Computed values

[ωB97M-V//ωB97X-D3(BJ)] gaseous RuO2(OH)2, name: dihydroxodioxoruthenium: O 2p contribution to the orbital occupied by the extra electron at the optimized anion geometry = 52 %, Ru 4d contribution to the orbital occupied by the extra electron at the optimized anion geometry = 46 %, r_rms of the extra electron's orbital in the relaxed anion = 1.5 Å